DFT results

[rVV10] Ge2SbInSe5 (P3m1): formation energy = -0.32 eV atom⁻¹
[r2SCAN+rVV10] zirconium molybdenum sulfide ZrMoS4 (P-6m2): formation energy = -1.27 eV atom⁻¹
[r2SCAN] CdAlS2Cl (P2/m), under an applied pressure of 3 GPa: hole effective mass mh* harmonically averaged over directions = 0.884 mₑ
[PBEsol] Cu7Ni intermetallic (Fm-3m), -2.4% isotropic strain within the (001) plane: theoretical band gap = 0.00 eV
[r2SCAN] LiCaAlAs2 (Pmmm) (remark: doubtful: it includes the strain energy of another functional's geometry): formation energy = -0.32 eV atom⁻¹
[LAK] thallium monoiodide (TlI), atomically thin sheet, biaxial in-plane strain ε = +1.5%: ionization potential (IP) = 5.52 eV
[PBEsol] ordered NaTa0.5Nb0.5O3 (Pmm2), under an applied pressure of 3 GPa (remark: doubtful): hole effective mass mh* harmonically averaged over directions = 1.588 mₑ
[PBEsol] hafnium platinum nickel silicide HfPt2NiSi4 (Pm): electronic density of states near the Fermi level (within about 0.2 eV) = 0.429 states/eV per atom
[SevenNet-l3i5 (machine-learned potential)] ordered Si0.1Ge0.9 (Imm2), -1.5% isotropic strain within the (100) plane: average volume per atom = 23.0 Å^3/atom
[r2SCAN] ScCu2 intermetallic (I4/mmm): lowest Γ-point phonon frequency excluding acoustic modes (imaginary reported as negative) = 160.7 cm-1
[rev-vdW-DF2] ordered CsAl0.5Ga0.5S2 (C2), under biaxial strain of +2.4% in the (001) plane, other dimensions fixed: theoretical band gap = 2.92 eV
[revPBE+D3(BJ)] Ga4P3As (Cm), +1.5% uniaxial strain along [010]: electron band mass = 0.10 mₑ
[MS2] ordered Ga0.5Al0.5P (P3m1), [11-20] axis strained uniaxially by +0.75%: electron band mass = 0.38 mₑ
[r2SCAN+rVV10] ordered GaTe0.5Se0.5 (R3m) (remark: doubtful: it includes the strain energy of another functional's geometry): formation energy = -0.51 eV atom⁻¹
[revTPSS] AgLi3H8N4 (I-4), under biaxial strain of +3% in the (001) plane, other dimensions fixed: hole effective mass mh* harmonically averaged over directions = 2.721 mₑ
[PBE] ordered Sn0.25Ge0.5Si0.25O2 (P3), under an applied pressure of 5 GPa: hole effective mass mh* harmonically averaged over directions = 2.586 mₑ
[PBEsol] bismuth antimonide Bi3Sb (Pm), [001] axis strained uniaxially by +2.25%: cell parameter a = 4.623 angstrom, b-axis length = 4.464 angstrom, c-axis length = 6.607 angstrom, density = 9.140 g/cc, avg. NN distance rNN = 3.008 angstrom, shortest Sb–neighbor distance in the first coordination shell = 2.978 angstrom
[PBE+D3(BJ)] AgAl3 intermetallic (C2/m), C2/m before relaxation (remark: doubtful: it includes the strain energy of another functional's geometry): formation energy = 0.00 eV atom⁻¹
[PBE0@PBE] ordered Ga0.25Al0.75As (Cc): theoretical band gap = 2.71 eV [experiment: Ga0.25Al0.75As (alloy, F-43m): band gap 2.0 eV (300 K, indirect, Schottky barrier photoresponse)]
[PBE+D3(BJ)] InB5P6 (Amm2): density = 2.924 g/cc, avg. NN distance rNN = 1.895 angstrom, cell parameter a = 6.832 angstrom, b-axis length = 3.290 angstrom, c-axis length = 17.92 angstrom, mean distance d_avg of the 3 nearest atoms from the In site = 2.282 angstrom
[CHGNet 0.3.0+D3(BJ) (machine-learned potential)] potassium lanthanum tin oxide KLaSn2O6 (P4/mmm): average volume per atom = 13.6 Å^3/atom
[PBE] MgAl3B8 (Pmmm): formation energy = -0.10 eV atom⁻¹
[r2SCAN] Ni3Cu3Sn2 intermetallic (Pm): average volume per atom = 13.2 Å^3/atom
[PBE] Nb3Zn intermetallic (Pmm2): average volume per atom = 17.5 Å^3/atom
[PBE+D3(BJ)] ordered CuGa0.5Al0.5O2 (C2/m), -0.5% isotropic strain within the (001) plane: theoretical minimum direct band gap = 1.360 eV
[LDA] ordered NaAgSe0.5Te0.5 (P4mm): average volume per atom = 22.0 Å^3/atom
[PBEsol+D3] ordered GaTe0.5Se0.25S0.25 (P3m1): formation energy = -0.44 eV atom⁻¹
[SCAN] IrSe2 (P-3m1): electronic DOS g(EF) = 0.599 states/eV per atom, mean carrier speed at the Fermi energy = 4.570 10⁵ m/s
[PBE] In4BAlAs5P (Cm): mean distance d_avg of the 4 nearest atoms from the B site = 2.247 angstrom
[PBE] TiSnS2Se2, atomically thin sheet, biaxial in-plane strain ε = +1%: electronic density of states near the Fermi level (within about 0.2 eV) = 0.159 states/eV per atom
[LDA] strontium zirconium lead oxide Sr2ZrPbO6 (P4/mmm), in the Ba2ZrPbO6 lattice: avg. NN distance rNN = 2.254 angstrom, mean distance d_avg of the 12 nearest atoms from the Sr site = 2.970 angstrom
[r2SCAN] cubic SnTiO3, in the PbTiO3 lattice (remark: doubtful): electron band mass = 0.70 mₑ